Calculated properties

r²SCAN run on N on O's site in amorphous InGaZnO4 (cooled at 3 K/ps), at an O site originally bonded to Ga at 1.87 Å, Zn at 2.06 Å, In at 2.12 Å (remark: a learned potential made the glass; not checked against measurements, and a related check on crystals missed; a single hole may be bound too weakly; one site in one model) finished: U_eff = -0.03 eV